DFT results

Within RPBE, Co at the Σ11 (332)[1-10] symmetric tilt grain boundary in fcc Cu (0.83 solute atoms per nm²) (remark: the same calculation in r2SCAN missed its lab check; the solute's site lies off the boundary plane) is found to have a segregation energy at the most favorable segregation site, referenced to the lowest-energy bulk Cu site (negative means segregation is favorable) of 0.00 eV.